Simulation summary

Within phonons alone in PBEsol, at 300 K, orthorhombic intermetallic YCu2 in No. 74 is found to have an electron mean free path λ (300 K) of 5.9 nm.
CaMgAg4 in F-43m was studied in phonons alone in r2SCAN, at 300 K, where its electron mean free path λ (300 K) equals 10.8 nm.
Within phonons alone in PBEsol, at 300 K, orthorhombic scandium sulfide Sc3S4 in No. 65 is found to have an electron mean free path λ (300 K) of 10.9 nm.
HoAlB4 in Cmmm was studied in phonons alone in PBEsol, at 300 K, where its electron mean free path λ (300 K) equals 24.0 nm.